DFT results

- SrAl4, (100) surface slab, approximately 11 Å thick, with Sn on the outermost Al sites: r2SCAN+rVV10 electronic DOS in a window of about ±0.2 eV centered on the Fermi energy 0.422 states/eV per atom
- orthorhombic WRuO4 (010) surface (Cmmm, #65), 10.3 Å thick layer: DFT (PBEsol) electronic DOS in a window of about ±0.2 eV centered on the Fermi energy 0.447 states/eV per atom
- orthorhombic TiNbGe4 (110) surface (F222, #22), 8.6 Å thick layer: r2SCAN meta-GGA electronic DOS in a window of about ±0.2 eV centered on the Fermi energy 0.646 states/eV per atom
- orthorhombic platinum monogermanide (001) surface, 6.2 Å thick layer: DFT-LDA (remark: doubtful) electronic DOS in a window of about ±0.2 eV centered on the Fermi energy 0.520 states/eV per atom
- Ta (Im-3m): DFT-LDA electronic DOS in a window of about ±0.2 eV centered on the Fermi energy 1.371 states/eV per atom, mean carrier speed at the Fermi energy 5.903 10⁵ m/s
- Fe3C (triiron carbide), (100) surface slab, approximately 8 Å thick, with Ru on the outermost Fe sites: r2SCAN meta-GGA electronic DOS in a window of about ±0.2 eV centered on the Fermi energy 0.614 states/eV per atom, spin polarization near the Fermi level -23.15 %, maximum atom-resolved spin moment 3.002 μ_B
- orthorhombic Fe5CoNi2 (010) surface (Cmm2, #35), 9.6 Å thick layer: r2SCAN meta-GGA electronic DOS in a window of about ±0.2 eV centered on the Fermi energy 0.696 states/eV per atom, spin polarization near the Fermi level -61.33 %, maximum atom-resolved spin moment 3.153 μ_B
- Ag (metallic silver), (111) surface plane, 7.2 Å thick layer: DFT (PBEsol) (remark: doubtful) electronic DOS in a window of about ±0.2 eV centered on the Fermi energy 0.312 states/eV per atom
- hexagonal AlCu (11-20) surface (P-6m2, #187), 9.8 Å thick layer: DFT-LDA electronic DOS in a window of about ±0.2 eV centered on the Fermi energy 0.281 states/eV per atom
- tetragonal CaNiZnP2 (100) surface (I-4m2, #119), 5.8 Å thick layer: DFT (PBE) electronic DOS in a window of about ±0.2 eV centered on the Fermi energy 0.453 states/eV per atom
- orthorhombic NbPS (001) surface (Immm, #71), 5.9 Å thick layer: DFT-LDA electronic DOS in a window of about ±0.2 eV centered on the Fermi energy 0.498 states/eV per atom
- rhombohedral GaAlNP (R3m, #160): r2SCAN meta-GGA electronic DOS in a window of about ±0.2 eV centered on the Fermi energy 0.126 states/eV per atom
- tetragonal TaVRu2 (P4/mmm, #123): rSCAN electronic DOS in a window of about ±0.2 eV centered on the Fermi energy 0.877 states/eV per atom, mean carrier speed at the Fermi energy 3.672 10⁵ m/s
- tetragonal Zr2Ir (I4/mcm, #140): optB88-vdW electronic DOS in a window of about ±0.2 eV centered on the Fermi energy 1.232 states/eV per atom
- hcp aluminium: PW91 electronic DOS in a window of about ±0.2 eV centered on the Fermi energy 0.405 states/eV per atom, mean carrier speed at the Fermi energy 15.24 10⁵ m/s
- orthorhombic HfPtGe2 (100) surface (Pmn21, #31), 7.7 Å thick layer: rev-vdW-DF2 electronic DOS in a window of about ±0.2 eV centered on the Fermi energy 0.647 states/eV per atom
- monoclinic CoCu (100) surface (C2/m, #12), 20.6 Å thick layer: DFT (PBE) electronic DOS in a window of about ±0.2 eV centered on the Fermi energy 0.973 states/eV per atom, spin polarization near the Fermi level -65.66 %, maximum atom-resolved spin moment 1.720 μ_B
- TiMoC2 (R-3m), (10-10) surface, 3.5 Å film: DFT (PBE) electronic DOS in a window of about ±0.2 eV centered on the Fermi energy 0.620 states/eV per atom
- Ta2CuAl (Pmmm), (110) surface, 9.3 Å film: LDA (VWN) electronic DOS in a window of about ±0.2 eV centered on the Fermi energy 0.828 states/eV per atom
- CoZn (P6/mmm), (10-10) surface, 11.3 Å film: revPBE electronic DOS in a window of about ±0.2 eV centered on the Fermi energy 0.811 states/eV per atom, spin polarization near the Fermi level -63.61 %, maximum atom-resolved spin moment 1.483 μ_B
- 2H-TaS2 (P63/mmc), sheet, 4 layers: PW91 electronic DOS in a window of about ±0.2 eV centered on the Fermi energy 0.742 states/eV per atom
- monoclinic Mo3SnTe8 (Pm, #6), 2D sheet, 1L: PBE+D3(BJ) electronic DOS in a window of about ±0.2 eV centered on the Fermi energy 0.447 states/eV per atom
- MnCo2Si, (110) surface slab, roughly 8 angstroms thick: DFT (PBEsol) electronic DOS in a window of about ±0.2 eV centered on the Fermi energy 0.704 states/eV per atom, spin polarization near the Fermi level 18.01 %, maximum atom-resolved spin moment 3.247 μ_B
- TaNbC (P3m1), (11-20) surface, 7.8 Å film: DFT (PBE) electronic DOS in a window of about ±0.2 eV centered on the Fermi energy 0.625 states/eV per atom
- trigonal barium silicide (11-20) surface, 8.1 Å thick layer: RPBE+D3 electronic DOS in a window of about ±0.2 eV centered on the Fermi energy 0.387 states/eV per atom
- monoclinic Ti2WSi6 (C2/m, #12): DFT (PBE) electronic DOS in a window of about ±0.2 eV centered on the Fermi energy 0.387 states/eV per atom
- orthorhombic PtNiSi2 (100) surface (Pmn21, #31), 7.0 Å thick layer: r2SCAN meta-GGA electronic DOS in a window of about ±0.2 eV centered on the Fermi energy 0.404 states/eV per atom
- ScZrGa2Ge2 (Amm2): DFT (PBEsol) electronic DOS in a window of about ±0.2 eV centered on the Fermi energy 0.377 states/eV per atom
- Li5Sn2 (R-3m), (0001) surface, 6.6 Å film: LDA (VWN) electronic DOS in a window of about ±0.2 eV centered on the Fermi energy 0.424 states/eV per atom
- orthorhombic FeCoNi2 (Pmmm, #47): DFT-LDA electronic DOS in a window of about ±0.2 eV centered on the Fermi energy 1.004 states/eV per atom, mean carrier speed at the Fermi energy 2.636 10⁵ m/s, spin polarization near the Fermi level -60.15 %, maximum atom-resolved spin moment 2.448 μ_B
- TaW6 (C2/m), (001) surface, 21.1 Å film: DFT (PBE) electronic DOS in a window of about ±0.2 eV centered on the Fermi energy 0.495 states/eV per atom
- LaNiAlSb (Pmn21), (100) surface, 6.3 Å film: DFT (PBE) electronic DOS in a window of about ±0.2 eV centered on the Fermi energy 0.712 states/eV per atom